DFT results

Compound	Space group	Case	Theory	¹³C isotropic hyperfine parameter a_iso [MHz]	Dipolar part of the ¹³C hyperfine interaction, (A∥ − A_iso)/2 [MHz]	Local spin population from Voronoi analysis [electrons]	Atomic s spin population ρs (PAW sphere) [electrons]	p contribution to the site's PAW-sphere spin magnetisation [electrons]
4H-SiC	No. 186	substitutional titanium impurity at the silicon site adjacent to a substitutional magnesium impurity at the silicon site (Ti_{Si}–Mg_{Si}), 4H polytype, charge -1, spin 1/2, on the quasi-cubic site of Si and the quasi-cubic site of Si, about C1 symmetry, nucleus: C with 3 Si at 1.81 to 1.82 Å and 1 Mg at 2.07 Å, 3.47 Å from the atom with the most spin	hybrid DFT (HSE06)	3.65	3.60	0.032	0.001	0.018